Computed values

TPSS predicts that TiSn3S4Te3Se [Cm, monoclinic] (remark: doubtful: it includes the strain energy of another functional's geometry) has an energy of mixing from TiSn3S4Te4 and TiSn3S4Se4 in the C2/m structure of 7.694 meV/atom.